Simulation summary

Within r²SCAN, SrAuSn (#194) is found to have a ρ of 7.918 g/cm³, an average nearest-neighbour interatomic distance of 2.987 angstrom, a unit-cell parameter a of 4.735 angstrom, a unit cell dimension c of 8.713 angstrom and an average of the 12 shortest interatomic distances from the Sr site of 3.495 angstrom.